First-principles data

scalar-relativistic ωB97M-V run on pair of neutral Sr and Tl atoms in vacuum, energies in the center-of-mass system, collision at zero impact parameter, lowest state found (remark: not checked against measurements; lacks spin-orbit coupling, which matters here) finished: distance of closest approach (at 1 eV) = 2.591 Å, distance of closest approach (at 3 eV) = 2.273 Å, distance of closest approach (at 10 eV) = 1.914 Å, distance of closest approach (at 30 eV) = 1.583 Å, distance of closest approach (at 100 eV) = 1.247 Å
transition-state theory on r2SCAN+rVV10 run on Si(110) with a monolayer of H (one on each outermost Si atom), etch step (*Si)(*SiH)SiF2 + HF(g) → (*SiH)SiF3 + *SiH (HF breaking the Si-Si back bond; once the site has reacted with 1 HF), in-plane cell area of 1.25 nm² (remark: this method missed its lab check on barriers; a higher saddle may lie on the way) finished: log10 of the rate of crossing the barrier in s⁻¹ (from the gas at 1 Torr, per free site, 25 °C) = -12.3, log10 of the rate of crossing the barrier in s⁻¹ (from the gas at 1 Torr, per free site, 250 °C) = -5.9, log10 of the rate of crossing the barrier in s⁻¹ (from the gas at 1 Torr, per free site, 600 °C) = -2.4, log10 of the rate constant of crossing the barrier in s⁻¹ (from the adsorbed state, 25 °C) = -7.6, log10 of the rate constant of crossing the barrier in s⁻¹ (from the adsorbed state, 250 °C) = 0.6, log10 of the rate constant of crossing the barrier in s⁻¹ (from the adsorbed state, 600 °C) = 5.0
DFT-HSE06 run on amorphous SiO₂ layer on beta-Ga₂O₃(010), Ga atom (bonded to 6 O at 1.83 to 2.13 Å; 0.7 Å into the β-Ga2O3 from the interface) in a stack (remark: one small model of the interface) finished: intrinsic-atomic-orbital (IAO) charge of Ga (ground state) = 1.15 e
harmonic transition-state theory on RPBE//rev-vdW-DF2 run on MoCl* → Mo* + Cl* on Si-precovered Mo(110) (14.3 Si/nm²), A = 1.12 nm² (remark: the surface itself rearranges; the barrier may be too high, as the path starts above the reactants' lowest state) finished: log10 of the forward rate constant in s⁻¹ (200 °C) = 5.0, log10 of the forward rate constant in s⁻¹ (300 °C) = 6.2, log10 of the forward rate constant in s⁻¹ (400 °C) = 7.1, log10 of the backward rate constant in s⁻¹ (300 °C, per site at unit coverages) = 8.7
r2SCAN+rVV10 run on anatase TiO₂ co-doped with 1 Sc on Ti and 1 Cl on O sites per 8 formula units, stress-free P1 structure, lowest-energy arrangement identified (remark: not checked against measurements; functionals give different space groups) finished: share of O in the valence band edge = 0.93, share of Ti in the conduction band edge = 0.97
transition-state theory on rev-vdW-DF2//r2SCAN+rVV10 run on clean (110) face of GaSb, reaction Be (adatom) + Ga (top layer) → Be (top layer) + Ga (adatom) (an adatom's exchange into the top layer), surface supercell of 1.58 nm² (remark: not checked against measurements) finished: log10 of the rate constant of crossing the barrier in s⁻¹ (400 °C) = 11.7, log10 of the rate constant of crossing the barrier in s⁻¹ (550 °C) = 11.9, log10 of the rate constant of crossing the barrier in s⁻¹ (700 °C) = 12.0
DFT-r2SCAN run on Ir (Fm-3m), in biaxial tension in (111), equal strains in the plane, free along its normal (remark: past the first instability in r2SCAN) finished: mean in-plane true stress (at 8% biaxial strain) = 39.9 GPa, mean in-plane true stress (at 10% biaxial strain) = 43.4 GPa, mean in-plane true stress (at 12% biaxial strain) = 45.0 GPa, mean in-plane true stress (at 13% biaxial strain) = 45.2 GPa, mean in-plane true stress (at 14% biaxial strain) = 45.0 GPa, mean in-plane true stress (at 16% biaxial strain) = 43.3 GPa
ωB97X-V run on saddle point for MoCl₅ + Si(NH₂)₄ → Mo(NHSi(NH₂)₃)Cl₄ + HCl on the gas-phase potential energy surface, doublet path; second reactant: a molecular model of an amino group; surface modeled: silicon nitride (remark: another of the model's groups binds in the highest saddle, which may lie too low) finished: Mo-Cl distance (breaking bond) = 3.42 Å, Mo-Cl Mayer bond order (breaking bond) = 0.27, H-N distance (breaking bond) = 1.11 Å, H-N Mayer bond order (breaking bond) = 0.63, Mo-N distance (forming bond) = 2.13 Å, Mo-N Mayer bond order (forming bond) = 0.74
harmonic transition-state theory on optB88-vdW//rev-vdW-DF2 run on SiCH₂CHCH₂(ads) → CH₂CHCH₂(ads) + Si(ads) on Si-terminated NiSi₂(111) (remark: the same calculation in rev-vdW-DF2 missed its lab check on barriers) finished: log10 of the forward rate constant in s⁻¹ (200 °C) = 5.1, log10 of the forward rate constant in s⁻¹ (300 °C) = 6.6, log10 of the forward rate constant in s⁻¹ (400 °C) = 7.6, log10 of the backward rate constant in s⁻¹ (300 °C, per site at unit coverages) = 5.6
r2SCAN with HSE06 band edges run on zinc-blende BP (F-43m), interstitial Cu (remark: a lower state may be missing) finished: highest stable charge = 1 e, lowest stable charge = 0.00 e
DFT-PBEsol run on phosphorus-substituted AlN in the wurtzite structure at an anion-site concentration of 8.33%, relaxed lattice, Al₄₈P₄N₄₄ simulation cell, single ferroelectric domain (remark: the same calculation in r2SCAN+rVV10 missed its lab check) finished: piezoelectric constant d33 = 6.2 pm/V, piezoelectric constant d31 = -2.4 pm/V, piezoelectric constant d15 = -3.2 pm/V, piezoelectric constant d33,f of a clamped film (along c) = 4.80 pm/V
r2SCAN+rVV10 run on unsupported 5-cation-layer ZrO₂ (1̄11) slab cleaved from the monoclinic P21/c phase, clean surface, 2×1 supercell (remark: not checked against measurements) finished: spacing between cation layers 1 and 2 (counted from the surface, mean of both faces) = 3.177 Å, spacing between cation layers 2 and 3 (counted from the surface, mean of both faces) = 3.167 Å